First-principles data

crystal, case, theory, remark, result
otherwise H-passivated Si(110) surface, "reaction B2H6(g) → BH3* + BH3(g) (dissociative adsorption) at two bonded surface atoms (bare Si and bare Si), cell cross-section 1.25 nm² parallel to the surface", HSE06-D3(BJ)//r²SCAN+rVV10, r2SCAN+rVV10 missed its lab check on barriers; the products lie above the transition state; the saddle covers only part of the step, "activation barrier (from the adsorbed state) 0.30 eV; transition-state energy (relative to the separated reactants) -0.12 eV; overall barrier (largest rise from any state to a later one, desorption included) 0.68 eV"
"(100) surface of Si0.5Ge0.5 whose dimers each carry OH on silicon and H on germanium, on alternate sides of the row", "etch step (*Ge)2(*GeH)Si(OH) + HF(g) → (*Ge)2(*GeH)SiF + H2O(g) (HF replacing OH), Si site, starting coordination 1 O (1.66 Å) + 3 Ge (2.39, 2.39, 2.46 Å), rupture of the 1.66 Å bond, lateral cell area 1.22 nm²", HSE06-D3(BJ)//r²SCAN+rVV10 with a ωB97M-V cluster correction, r2SCAN+rVV10 missed its lab check on barriers; one random arrangement of the alloy, activation barrier (from the adsorbed state) 1.16 eV; transition-state energy (relative to the separated reactants) 0.55 eV; reverse barrier (from the adsorbed products) 1.38 eV